We ran r2SCAN-D4//ωB97X-D3(BJ) on the gas-phase dissociative electron attachment e⁻ + W(NtBu)(NMe2) → W(NtBu) + NMe2⁻ (remark: not checked against measurements; a ground state's spin is unsure) and found that its thermochemical threshold energy at 0 K is 3.26 eV.

We ran harmonic transition-state theory on r2SCAN+rVV10//rev-vdW-DF2 on the reaction Rh(C2H4)2(Cp)* → Rh(C2H4)2* + (Cp)* on Rh(111) (remark: the same calculation in rev-vdW-DF2 missed its lab check on barriers; the path may rise further; only an estimate, as no saddle converged; the slab's lower magnetic state isn't used) and found that its log10 of the forward rate constant in s⁻¹ (200 °C) is 7.2, its log10 of the forward rate constant in s⁻¹ (300 °C) is 8.3, its log10 of the forward rate constant in s⁻¹ (400 °C) is 9.0, its log10 of the backward rate constant in s⁻¹ (300 °C, per site at unit coverages) is -10.5 and its log10 of the reaction probability per collision from the gas (300 °C) is 0.0.

When a bilayer van der Waals heterostructure of PtS₂ on HfS₂ with parallel AbC AbC stacking (stacking order: bottom → top, anions: uppercase, in-plane lattices: strained to match) is calculated with optB86b-vdW (remark: not checked against measurements; sensitive to the choice of valence shells), the interlayer spacing between the facing atomic planes is 2.837 Å.

We ran PW6B95-D3(BJ)//ωB97X-D3(BJ) on the pre-reactive complex for gas-phase ligand exchange between RuOF₄ and AlCl₃ to form RuOClF₃ and AlCl₂F (2S+1 = 1) (remark: not checked against measurements) and found that its enthalpy at 298 K relative to the separated reactants is -74.6 kJ/mol.

We ran r2SCAN+rVV10 on Pca2₁ HfO₂ with 50% Zr on the cation sites (relaxed lattice parameters and positions (zero stress), one Hf₁₆Zr₁₆O₆₄ SQS, no configurational averaging) and found that its effective coordination number of Zr is 6.8, its mean bond length of Zr is 2.145 Å, its effective coordination number of Hf is 6.8, its mean bond length of Hf is 2.133 Å, its effective coordination number of O is 3.4 and its mean bond length of O is 2.138 Å.

We ran r2SCAN+rVV10 on Pca2₁ ZrO₂ with 25% Ti on the cation sites (zero stress, one Zr₂₄Ti₈O₆₄ SQS supercell, coherent switching path through the t-phase) (remark: not checked against measurements; the tetragonal structure is distorted; the reversed state isn't stable) and found that its barrier to reach the tetragonal phase is 8.7 meV per formula unit.

We ran r2SCAN meta-GGA on the Si adatom on the Si-terminated (011) surface of MnP-type RhSi (lowest-energy termination, no surface reconstruction) (remark: not checked against measurements) and found that its Vineyard attempt frequency (across [100]) is 1.1 THz and its magnitude of the saddle's imaginary frequency (across [100]) is 2.2 THz.

We ran LDA on r2SCAN+rVV10 geometries on O-site N at the (011) head-to-tail 90° domain boundary in ferroelectric Pca21 HfO₂ (a twin that exchanges b and c, by the operation (a,c,b), charge -1, defect at (0.25, 0.75, 0.75) of the non-polar parent's cell, 3-fold O site, one defect per 74 Å² of wall, wall moving with oxygen staying in its cation tetrahedron) (remark: not checked against measurements) and found that its barrier for the same area of wall without the defect is 0.088 eV.

When the step along [1-11] on the (110) surface of MoSi2 (C11b structure, unreconstructed, one layer high, from the vicinal (4 3 -1) surface with terraces 13.7 Å wide, second lowest-energy edge termination in PBEsol at midway chemical potentials, whose least coordinated atom is Si with 5 neighbours, with 1 more Si atom per period than the crystal and its terraces would have) is calculated with LDA on rescaled PBEsol geometries (remark: such dipoles came out smaller than the few measured ones), the step dipole moment per period (positive if it lowers the work function) is -0.512 D.

When the reaction Si-N + NH3 → Si-NH2 + H-N of one molecule with one Si-N bond in hydrogenated amorphous silicon carbon nitride (SiCN:H) with 21 at.% H (model composition Si₄₆N₃₂C₂₆H₂₈) (at one 1.79 Å bond picked for a low transition state and for a low product, with the attacked Si bonded to 1 H and 3 N, and the leaving N to 3 Si at angles of 89° and 120° to the bond) is calculated with r2SCAN+rVV10 (remark: the glass is a bond-switching model; this glass's gap and easiest reactions may be those of defects; the molecule falls apart with next to no barrier), the zero-point correction to the reaction energy (from the free gas and the empty glass) is 0.09 eV.

When polar orthorhombic (Pca21) Hf0.5Zr0.5O2 with La on 6.25% of the cation sites and compensating vacancies on 1.56% of the O sites (clamped to the polar phase's (111) plane at +3% biaxial strain, in its own lowest orientation, one quasi-random Hf15Zr15La2O63 cell) is calculated with r2SCAN meta-GGA (remark: not checked against measurements), the theoretical band gap (counting any defect levels) is 4.0 eV.

When RhSr₂ in Fm-3m (r2SCAN-optimized geometry) is calculated with LAK + Boltzmann transport with a constant mean free path (remark: not checked against measurements; the lattice has imaginary phonons at 295 K in one or more functionals), the transverse orbital magnetoresistance Δρ/ρ (averaged over three axes, with field times mean free path at 100 T nm) is 0.38 %, the transverse orbital magnetoresistance Δρ/ρ (averaged over three axes, with field times mean free path at 1000 T nm) is 23 %, the longitudinal orbital magnetoresistance Δρ/ρ (averaged over three axes, with field times mean free path at 100 T nm) is 0.62 % and the longitudinal orbital magnetoresistance Δρ/ρ (averaged over three axes, with field times mean free path at 1000 T nm) is 27 %.

When Cl_Si in CoSi in P2₁3 is calculated with r2SCAN meta-GGA, the relaxation volume (216-site supercell) is 7.0 Å³, the distance from the defect atom to the nearest Co atom is 2.16 Å, the displacement of the Cl defect atom from the center of its site is 0.28 Å and the Bader charge of the Cl defect atom is -0.56 e.

When BiPh3 adsorbed on bare Cu(111) (coverage 0.67 per nm², reacted: split into BiC12H10 (on Cu) and C6H5 (on Cu), 1 Bi-C bond opened) is calculated with r2SCAN+rVV10 (remark: this method missed its lab check; other products may be lower), the reactive adsorption energy from the gas (negative if exothermic) is -2.73 eV.

We ran r2SCAN + spin-orbit coupling + Boltzmann transport with a constant mean free path on TaN in P-62m (r2SCAN-optimized geometry) (remark: not checked against measurements) and found that its transverse orbital magnetoresistance Δρ/ρ (averaged over three axes, with field times mean free path at 100 T nm) is 0.35 %, its transverse orbital magnetoresistance Δρ/ρ (averaged over three axes, with field times mean free path at 1000 T nm) is 23 %, its longitudinal orbital magnetoresistance Δρ/ρ (averaged over three axes, with field times mean free path at 100 T nm) is 0.032 % and its longitudinal orbital magnetoresistance Δρ/ρ (averaged over three axes, with field times mean free path at 1000 T nm) is 1.3 %.

When Pca2₁ Hf₀.₅Zr₀.₅O₂ with 9.38% Ce on the cation sites (relaxed lattice parameters and positions (zero stress), one Zr₁₅Hf₁₄Ce₃O₆₄ SQS, no configurational averaging) is calculated with GGA-PBEsol (remark: not checked against measurements), the Hill bulk modulus is 211 GPa and the Hill shear modulus is 100 GPa.